With LAK with a full core hole on r2SCAN geometries, we obtain for an O atom (neighbours Ga at 1.93 Å (which has 4 O), In at 2.04 Å (4 O), In at 2.20 Å (5 O), In at 2.50 Å (5 O); 2.03 Å from the defect) at an O vacancy (charge +2; the missing O was bonded to 1 In, 1 Ga and 1 Zn; nearest metals Ga at 2.1 Å, Zn at 2.1 Å, In at 2.2 Å, Ga at 3.1 Å and Ga at 3.3 Å) in In-Ga-Zn oxide (amorphous, 3:2:1 metal atomic ratio) (1 eV smearing, energy calibration from the experimental ZnO peak position) (remark: such values missed their lab check; a learned potential made the glass) an O K-edge absorption threshold (taken at a cross-section of 0.25 Mb) of 532.00 eV, an intensity-weighted mean energy of the O K-edge absorption (528–548 eV) of 538.58 eV, a 1st peak energy in O K-XANES (of 2 peaks) of 533.4 eV and an absorption peak position E$_{peak}$ at the O K edge (peak 2 of 2) of 537.4 eV.

With r2SCAN with half a core hole, we obtain for an O atom (neighbours Ga at 1.90 Å (which has 4 O), Ga at 2.02 Å (5 O), Zn at 2.06 Å (4 O), Zn at 2.12 Å (4 O); 3.36 Å from the defect) at an O vacancy (charge +2; the missing O was bonded to 1 Ga and 2 Zn; nearest metals Zn at 1.8 Å, Zn at 1.8 Å, Ga at 2.9 Å, Zn at 3.1 Å and Zn at 3.5 Å) in amorphous Ga-Zn oxide (Ga:Zn = 1:5) (1 eV broadening, energy scale calibrated to ZnO's measured peak) (remark: such values missed their lab check; a learned potential made the glass) an O K-edge absorption threshold (taken at a cross-section of 0.25 Mb) of 532.13 eV, an intensity-weighted mean energy of the O K-edge absorption (528–548 eV) of 538.91 eV, a 1st peak energy in O K-XANES (of 3 peaks) of 534.2 eV, an absorption peak position E$_{peak}$ at the O K edge (peak 2 of 3) of 537.1 eV and an O K-edge XAS peak energy E$_{peak}$ (3rd of 3) of 539.2 eV.

Calculations on an O atom (neighbours Ga at 1.82 Å (which has 4 O), Zn at 1.92 Å (4 O), Zn at 1.93 Å (4 O); 2.99 Å from the defect) at an O vacancy (charge 0; the missing O was bonded to 4 Zn; nearest metals Zn at 1.5 Å, Zn at 1.5 Å, Zn at 1.8 Å, Ga at 2.9 Å and Zn at 3.0 Å) in amorphous gallium zinc oxide with an atomic Ga:Zn ratio of 1:2 (1 eV smearing, energy calibration from the experimental ZnO peak position) with LAK with a full core hole on r2SCAN geometries (remark: such values missed their lab check; a learned potential made the glass) yield an O K-edge absorption threshold (taken at a cross-section of 0.25 Mb) of 532.10 eV, an intensity-weighted mean energy of the O K-edge absorption (528–548 eV) of 538.56 eV, a 1st peak energy in O K-XANES (of 2 peaks) of 537.2 eV and an absorption peak position E$_{peak}$ at the O K edge (peak 2 of 2) of 545.0 eV.

With LAK with a full core hole on r2SCAN geometries, we obtain for an O atom (neighbours Ga at 1.86 Å (which has 4 O), Ga at 1.87 Å (5 O), Ga at 1.87 Å (5 O)) in amorphous Ga-Zn oxide (Ga:Zn = 5:1) (defect-free, quenched sample 1, 1 eV broadening, energy scale calibrated to ZnO's measured peak) (remark: such values missed their lab check; a learned potential made the glass) an O K-edge absorption threshold (taken at a cross-section of 0.25 Mb) of 533.38 eV, an intensity-weighted mean energy of the O K-edge absorption (528–548 eV) of 538.84 eV, a 1st peak energy in O K-XANES (of 3 peaks) of 535.5 eV, an absorption peak position E$_{peak}$ at the O K edge (peak 2 of 3) of 538.2 eV and an O K-edge XAS peak energy E$_{peak}$ (3rd of 3) of 545.0 eV.

With r2SCAN with a full core hole, we obtain for an O atom (neighbours Ga at 1.78 Å (which has 4 O), Zn at 1.91 Å (5 O), Zn at 2.02 Å (5 O)) in In-Ga-Zn oxide (amorphous, 1:4:1 metal atomic ratio) (undefected host, quenched structure no. 5, broadening width 1 eV, energies corrected to reproduce the experimental peak in ZnO) (remark: such values missed their lab check; a learned potential made the glass) an O K-edge absorption threshold (taken at a cross-section of 0.25 Mb) of 532.05 eV, an intensity-weighted mean energy of the O K-edge absorption (528–548 eV) of 538.84 eV, a 1st peak energy in O K-XANES (of 4 peaks) of 534.8 eV, an absorption peak position E$_{peak}$ at the O K edge (peak 2 of 4) of 540.9 eV, an O K-edge XAS peak energy E$_{peak}$ (3rd of 4) of 544.3 eV and a position of the 4th of 4 absorption peaks at the O K edge of 547.2 eV.

Calculations on an O atom (of a hydroxyl; neighbours Zn at 2.04 Å (which has 6 O), Zn at 2.06 Å (4 O), In at 2.24 Å (6 O); H at 0.975 Å; 0.98 Å from the defect) at interstitial H (charge +1; as a hydroxyl; nearest metals Zn at 2.4 Å, Zn at 2.5 Å, Ga at 2.6 Å, In at 2.8 Å and Zn at 2.8 Å) in amorphous phase of InGaZnO$_{4}$ (270 K/ps quench) (1 eV smearing, energy calibration from the experimental ZnO peak position) with LAK with a full core hole on r2SCAN geometries (remark: such values missed their lab check; a learned potential made the glass; includes a lasting rearrangement of the glass) yield an O K-edge absorption threshold (taken at a cross-section of 0.25 Mb) of 534.01 eV, an intensity-weighted mean energy of the O K-edge absorption (528–548 eV) of 539.28 eV, a 1st peak energy in O K-XANES (of 2 peaks) of 536.2 eV and an absorption peak position E$_{peak}$ at the O K edge (peak 2 of 2) of 538.1 eV.

Calculations on an O atom (neighbours Ga at 1.84 Å (which has 4 O), Ga at 1.98 Å (3 O), In at 2.22 Å (6 O); 3.14 Å from the defect) at an O vacancy (charge 0; the missing O was bonded to 1 In and 2 Ga; nearest metals In at 1.8 Å, Ga at 1.8 Å, Ga at 3.0 Å, Ga at 3.1 Å and Ga at 3.5 Å) in amorphous In-Ga oxide (In:Ga = 1:5) (1 eV broadening, energy scale calibrated to ZnO's measured peak) with LAK with a full core hole on r2SCAN geometries (remark: such values missed their lab check; a learned potential made the glass) yield an O K-edge absorption threshold (taken at a cross-section of 0.25 Mb) of 531.60 eV, an intensity-weighted mean energy of the O K-edge absorption (528–548 eV) of 538.60 eV, a 1st peak energy in O K-XANES (of 3 peaks) of 534.7 eV, an absorption peak position E$_{peak}$ at the O K edge (peak 2 of 3) of 538.0 eV and an O K-edge XAS peak energy E$_{peak}$ (3rd of 3) of 544.8 eV.

With r2SCAN with half a core hole, we obtain for an O atom (neighbours Zn at 2.09 Å (which has 4 O), In at 2.11 Å (5 O), In at 2.16 Å (5 O), In at 2.21 Å (6 O)) in amorphous In-Zn oxide (In:Zn = 5:1) (defect-free, quenched sample 6, 1 eV broadening, energy scale calibrated to ZnO's measured peak) (remark: such values missed their lab check; a learned potential made the glass) an O K-edge absorption threshold (taken at a cross-section of 0.25 Mb) of 531.67 eV, an intensity-weighted mean energy of the O K-edge absorption (528–548 eV) of 538.24 eV, a 1st peak energy in O K-XANES (of 2 peaks) of 533.6 eV and an absorption peak position E$_{peak}$ at the O K edge (peak 2 of 2) of 537.2 eV.